Computed values

formula  case  functional  harmonic wavenumber of the band's lowest mode [cm-1]  harmonic wavenumber of the band's highest mode [cm-1]
Ge(100)-(2×1), with one SH and one H on each dimer, and every SH on the same side of the row  band of the Ge-S stretch of SH bonded to Ge (2 modes per cell) at the reacting site before the step S-H* + SiMe3(NMe2) → S-SiMe3* + HNMe2, 1.3 nm² cell  r2SCAN+rVV10  360  380
otherwise H-covered Si(110)  band of the bend of SiH bonded to Ge and two Si (2 modes per cell) beside the reacting site before the step Si2H6(g) → Si2H5* + H* (at two bonded surface atoms (bare Si and bare Ge)), 1.3 nm² cell  r2SCAN+rVV10  615  636